Computed values

With PET-OMat-S (machine-learned potential), we obtain for BaIr2Cd (#166) (remark: without LO-TO splitting) a maximum zone-center phonon frequency (no LO-TO splitting) of 214 cm-1.

Calculations on inverse perovskite Sc3InN (-1.2% uniaxial deformation along [110]) with optB88-vdW (remark: without LO-TO splitting) yield a maximum zone-center phonon frequency (no LO-TO splitting) of 480 cm-1.

Calculations on N2O (Pnma) (at 4 GPa) with HSE06+D3 (remark: without LO-TO splitting) yield a maximum zone-center phonon frequency (no LO-TO splitting) of 2525 cm-1.

With PET-MAD-S 1.6+D3(BJ) (machine-learned potential), we obtain for CaZn4SeTe4 (Imm2) (remark: without LO-TO splitting) a maximum zone-center phonon frequency (no LO-TO splitting) of 267 cm-1.

With DFT (r2SCAN), we obtain for ScWN3 (Ama2) (on the lattice of YWN3) (remark: without LO-TO splitting) a maximum zone-center phonon frequency (no LO-TO splitting) of 960 cm-1.

Calculations on IrRhCdAl (#216) with PET-OMat-S (machine-learned potential) (remark: without LO-TO splitting) yield a maximum zone-center phonon frequency (no LO-TO splitting) of 243 cm-1.

With PET-OMAD-S (machine-learned potential), we obtain for InGa4N3As2 (#160) (remark: without LO-TO splitting) a maximum zone-center phonon frequency (no LO-TO splitting) of 609 cm-1.

With PET-OMat-S (machine-learned potential), we obtain for InGa4Al2P7 (R3m) (remark: without LO-TO splitting) a maximum zone-center phonon frequency (no LO-TO splitting) of 449 cm-1.

Calculations on 1T-TaSe2 (P-3m1) (+0.8% uniaxial strain along [11-20]) with rVV10 (remark: without LO-TO splitting) yield a maximum zone-center phonon frequency (no LO-TO splitting) of 249 cm-1.

Calculations on TiPdGe (P63/mmc) with DFT (PBEsol) (remark: without LO-TO splitting) yield a maximum zone-center phonon frequency (no LO-TO splitting) of 258 cm-1.

With DFT (PBEsol), we obtain for TaRu3In2 (#123) (remark: without LO-TO splitting) a maximum zone-center phonon frequency (no LO-TO splitting) of 241 cm-1.

Calculations on V3ZrS5Te3 (#156) (at the lattice parameters of Hf3ZrS5Te3) with rVV10 (remark: without LO-TO splitting) yield a maximum zone-center phonon frequency (no LO-TO splitting) of 294 cm-1.